We ran r2SCAN on the (010) surface of HfTiSi2 (P21/m) (9.3 Å film) and found that its near-Fermi-level density of states (DOS, window half-width ≈ 0.2 eV) is 0.416 states/eV per atom.
When a slab cut parallel to the (100) plane of Tl2PbSnTe4 (about 7 Å thick ({0001} on the underlying hexagonal axes), with Cs for the outermost Tl) is calculated with PBEsol, the near-Fermi-level density of states (DOS, window half-width ≈ 0.2 eV) is 0.711 states/eV per atom.
When the (110) surface of rock-salt ScS (Fm-3m) (14.6 Å film) is calculated with r2SCAN, the near-Fermi-level density of states (DOS, window half-width ≈ 0.2 eV) is 0.553 states/eV per atom.
We ran PBE on the (110) facet of NaCr2S4 (#10) (6.0 Å film) and found that its near-Fermi-level density of states (DOS, window half-width ≈ 0.2 eV) is 0.403 states/eV per atom, its spin polarization near the Fermi level is 99.96 % and its max. atomic spin moment ms is 2.287 μB.
When the (11-20) facet of hcp iron (#194) (3.6 Å film) is calculated with PBEsol (remark: doubtful), the near-Fermi-level density of states (DOS, window half-width ≈ 0.2 eV) is 2.046 states/eV per atom.
When the (100) facet of LaNi2P2 (#139) (5.9 Å film) is calculated with r2SCAN+rVV10, the near-Fermi-level density of states (DOS, window half-width ≈ 0.2 eV) is 0.798 states/eV per atom.
We ran PBE on the (11-20) surface of TaNbCP (P-6m2) (6.1 Å film) (remark: doubtful: the cells may differ in a second way, such as a distortion that only some of them made, so their differences needn't come from the stated change) and found that its near-Fermi-level density of states (DOS, window half-width ≈ 0.2 eV) is 0.603 states/eV per atom.
We ran PBE on the (001) surface of B20 MnSi (P213) (6.8 Å film) and found that its near-Fermi-level density of states (DOS, window half-width ≈ 0.2 eV) is 0.596 states/eV per atom, its spin polarization near the Fermi level is -34.74 % and its max. atomic spin moment ms is 2.797 μB.
We ran PBE on the (110) surface of rock-salt TiC (Fm-3m) (4.6 Å film) and found that its near-Fermi-level density of states (DOS, window half-width ≈ 0.2 eV) is 0.502 states/eV per atom.
We ran r2SCAN on FeCo2Pt (#12) and found that its near-Fermi-level density of states (DOS, window half-width ≈ 0.2 eV) is 0.821 states/eV per atom, its Fermi velocity averaged over the Fermi surface is 3.387 10⁵ m/s, its spin polarization near the Fermi level is -67.75 % and its max. atomic spin moment ms is 2.910 μB.
When ordered Ta0.5Nb0.5C (#166) is calculated with LDA, the near-Fermi-level density of states (DOS, window half-width ≈ 0.2 eV) is 0.327 states/eV per atom and the Fermi velocity averaged over the Fermi surface is 7.709 10⁵ m/s.
When a free-standing 2D crystal of SnCuO2 (#99) (1 layer) is calculated with PBE+D3(BJ)+U (remark: doubtful: the k-mesh, or the interpolation on it, may be too coarse), the near-Fermi-level density of states (DOS, window half-width ≈ 0.2 eV) is 0.259 states/eV per atom.
When the (100) surface of PdNiGeSi (Pmn21) (3.4 Å film) is calculated with PBEsol, the near-Fermi-level density of states (DOS, window half-width ≈ 0.2 eV) is 0.540 states/eV per atom.
When the (10-10) facet of AgCu2 (#164) (11.7 Å film) is calculated with LDA, the near-Fermi-level density of states (DOS, window half-width ≈ 0.2 eV) is 0.288 states/eV per atom.
When the (010) facet of TaW2Mo (#35) (9.0 Å film) is calculated with PBEsol, the near-Fermi-level density of states (DOS, window half-width ≈ 0.2 eV) is 0.700 states/eV per atom.
We ran r2SCAN on a free-standing 2D crystal of ZrSnSe4 (#12) (2 layers) and found that its near-Fermi-level density of states (DOS, window half-width ≈ 0.2 eV) is 0.172 states/eV per atom.
We ran optB88-vdW on a sheet of WMoTe4 (Pm) (2 layers) and found that its near-Fermi-level density of states (DOS, window half-width ≈ 0.2 eV) is 0.214 states/eV per atom.
We ran PBEsol on the (11-20) facet of ScTaC2 (#166) (9.5 Å film) and found that its near-Fermi-level density of states (DOS, window half-width ≈ 0.2 eV) is 0.287 states/eV per atom.
When a (100) film of NbMo5 (about 8 Å thick ({111} on the underlying cubic axes)) is calculated with PBE, the near-Fermi-level density of states (DOS, window half-width ≈ 0.2 eV) is 0.860 states/eV per atom.
When the (010) facet of La2PtAu (#38) (3.9 Å film) is calculated with PBEsol, the near-Fermi-level density of states (DOS, window half-width ≈ 0.2 eV) is 1.007 states/eV per atom.
We ran PBE on the (010) facet of NbPt2 (#71) (9.9 Å film) and found that its near-Fermi-level density of states (DOS, window half-width ≈ 0.2 eV) is 0.861 states/eV per atom.
When the (001) surface of ScAu2 (I4/mmm) (17.6 Å film) is calculated with r2SCAN, the near-Fermi-level density of states (DOS, window half-width ≈ 0.2 eV) is 0.545 states/eV per atom.
When Ni3In2Bi2 (C2/m) is calculated with r2SCAN+SOC, the near-Fermi-level density of states (DOS, window half-width ≈ 0.2 eV) is 0.515 states/eV per atom.
We ran PBEsol on the (10-10) facet of Fe2P-type dinickel phosphide (10.1 Å film) and found that its near-Fermi-level density of states (DOS, window half-width ≈ 0.2 eV) is 0.559 states/eV per atom.